Computed values

Mg-Sc-Pd-Sn compound MgSc₂Pd₄Sn [R3̄m, No. 166], (112̄0)-oriented surface, 6.8 Å film by HISS -> work function Φ 4.15 eV
Pt-Zn-Al compound Pt₅Zn₂Al [Pbam, No. 55], (100)-oriented surface, 10.8 Å film by r²SCAN+SOC -> work function Φ 4.91 eV
Ag-Cu compound Ag₃Cu [R3̄m, No. 166], (112̄0)-oriented surface, 5.6 Å film by r²SCAN -> work function Φ 4.12 eV
La2IrPd [Fm-3m], (110) surface, 7.6 Å film by rev-vdW-DF2 -> work function Φ 3.22 eV
yttrium bismuth telluride Y₄BiTe₃ [I4/mmm, No. 139], (100)-oriented surface, 15.3 Å film by GGA-PBEsol -> work function Φ 3.23 eV
Sr-Mg-Pd compound SrMgPd₂ [R3̄m, No. 166], (112̄0)-oriented surface, 6.8 Å film by HSE06 -> work function Φ 3.38 eV
Ni-Au-Zn compound NiAu₄Zn₃ [P4/mmm, No. 123], (110)-oriented surface, 4.4 Å film by SOGGA -> work function Φ 4.74 eV
Pt8Ni [I4/mmm], (001) surface, 5.8 Å film by GGA-PBEsol -> work function Φ 5.71 eV